[DD-PBE0 on HSE06 geometries] zinc-blende GaAs in F-43m, As on Ga's site, charge +1, spin 1/2, about Td symmetry, nucleus: Ga with 4 As at 2.45 to 2.46 Å, 6.13 Å from the atom with the most spin, mean of 12 alike: Voronoi spin population of the atom = 0.005 electrons
[r²SCAN on HSE06 geometries] monoclinic HfO2 in P21/c, La on Hf's site, charge +2, spin 3/2, about C1 symmetry, nucleus: Hf with 7 O at 2.00 to 2.31 Å, 6.61 Å from the atom with the most spin (remark: a lower, rearranged state exists): Voronoi spin population of the atom = -0.012 electrons
[DFT-HSE06] HfZrO4 in Pc, lanthanum-for-zirconium substitution (LaZr), polar orthorhombic phase, Hf and Zr in alternate (001) planes, charge 0, spin 1/2, about C1 symmetry, nucleus: Hf with 7 O at 2.01 to 2.34 Å, 2.08 Å from the atom with the most spin (remark: a lower, rearranged state exists): Voronoi spin population of the atom = -0.012 electrons, l = 0 projected spin population in the atom's PAW sphere = -0.001 electrons, p-projected spin magnetization within the atom's PAW sphere = -0.001 electrons, d-orbital spin population in the atom's PAW sphere = -0.011 electrons
[PBEsol on HSE06 geometries] alpha-quartz SiO2 in P3_221, platinum-for-silicon substitution (PtSi), charge 0, spin 1, about C2 symmetry, nucleus: Si with 4 O at 1.61 to 1.63 Å, 3.17 Å from the atom with the most spin, mean of 2 alike: Voronoi spin population of the atom = 0.003 electrons
[DFT-HSE06] diamond cubic Si in Fd-3m, nitrogen–vacancy complex (NSi–VSi), charge 0, spin 1/2, about Cs symmetry, nucleus: Si with 4 Si at 2.36 Å, 5.92 Å from the atom with the most spin, mean of 2 alike: Voronoi spin population of the atom = 0.016 electrons, l = 0 projected spin population in the atom's PAW sphere = 0.001 electrons, p-projected spin magnetization within the atom's PAW sphere = 0.006 electrons
[DD-PBE0 on HSE06 geometries] β-Si3N4, nitrogen antisite on the silicon site (NSi), charge +2, spin 1/2, about Cs symmetry, nucleus: Si with 4 N at 1.72 to 1.73 Å, 1.72 Å from the atom with the most spin, the higher in isotropic coupling's size of 2 such: Voronoi spin population of the atom = 0.007 electrons
[DFT-HSE06] zinc-blende GaP in F-43m, vacancy of Ga next to a vacancy of P, charge +2, spin 1, about Cs symmetry, nucleus: P with 4 Ga at 2.36 to 2.37 Å, 3.87 Å from the atom with the most spin: Voronoi spin population of the atom = 0.037 electrons, l = 0 projected spin population in the atom's PAW sphere = 0.002 electrons, p-projected spin magnetization within the atom's PAW sphere = 0.023 electrons
[DFT-HSE06] rutile SnO2, vacant tin site (VSn), charge -2, spin 1, about Ci symmetry, nucleus: Sn with 6 O at 1.96 to 2.10 Å, 3.83 Å from the atom with the most spin, mean of 2 alike (remark: this charge is never the stable one): Voronoi spin population of the atom = 0.000 electrons
[DD-PBE0 on HSE06 geometries] monoclinic ZrO2 in P2_1/c, hydrogen–hydrogen complex (H(i)–H(i)), charge -1, spin 1/2, about C1 symmetry, nucleus: Zr with 7 O at 2.11 to 2.29 Å and 1 H at 2.40 Å, with the most spin (remark: this charge is never the stable one): Voronoi spin population of the atom = 0.383 electrons
[DD-PBE0 on HSE06 geometries] 4H-SiC, zinc-for-silicon substitution (ZnSi), 4H polytype, charge +1, spin 3/2, on the hexagonal site of Si, about C3v symmetry, nucleus: Si with 4 C at 1.87 to 1.89 Å, 1.87 Å from the atom with the most spin, mean of 6 alike: Voronoi spin population of the atom = 0.009 electrons
[r²SCAN on HSE06 geometries] C in Fd-3m, F on C's site, charge -1, spin 1, about C3v symmetry, nucleus: C with 4 C at 1.46 to 1.55 Å, 1.46 Å from the atom with the most spin, mean of 3 alike: Voronoi spin population of the atom = -0.008 electrons
[DFT-HSE06] zinc-blende SiGe in F-43m, vacancy of Ge, an ordered alloy, charge -1, spin 1/2, about Cs symmetry, nucleus: Ge with 4 Si at 2.40 to 2.42 Å, 6.26 Å from the atom with the most spin (remark: a lower, rearranged state exists; the state is in doubt; the ground state is unsure): Voronoi spin population of the atom = 0.014 electrons, l = 0 projected spin population in the atom's PAW sphere = 0.001 electrons, p-projected spin magnetization within the atom's PAW sphere = 0.008 electrons, d-orbital spin population in the atom's PAW sphere = 0.001 electrons
[PBEsol on HSE06 geometries] zinc-blende InP in F-43m, vacant indium site (VIn), charge 0, spin 1/2, about Cs symmetry, nucleus: P with 4 In at 2.54 to 2.62 Å, 6.15 Å from the atom with the most spin, mean of 2 alike (remark: a lower, rearranged state exists; the state is in doubt): Voronoi spin population of the atom = 0.031 electrons
[PBEsol on HSE06 geometries] α-Al2O3 in R-3c, silicon–vacancy complex (SiAl–VAl), charge -1, spin 1/2, about C1 symmetry, nucleus: Si with 6 O at 1.75 to 1.88 Å, part of the defect, 5.48 Å from the atom with the most spin: Voronoi spin population of the atom = 0.000 electrons
[r²SCAN on HSE06 geometries] InGaZnO4 in P2/m, fluorine–hydrogen complex (F(i)–H(i)), Ga and Zn ordered in rows, charge +1, spin 1/2, about C1 symmetry, nucleus: F with 2 Zn at 1.96 to 1.99 Å, 1 Ga at 2.02 Å and 1 H at 2.08 Å, part of the defect, 4.31 Å from the atom with the most spin (remark: a lower, rearranged state exists): Voronoi spin population of the atom = 0.015 electrons
[DD-PBE0 on HSE06 geometries] sinoite (Si2N2O), nitrogen–hydrogen complex (N(O)–H(i)), charge +1, spin 1/2, about Cs symmetry, nucleus: Si with 1 O at 1.62 Å and 3 N at 1.71 to 1.74 Å, 3.64 Å from the atom with the most spin, mean of 2 alike: Voronoi spin population of the atom = 0.000 electrons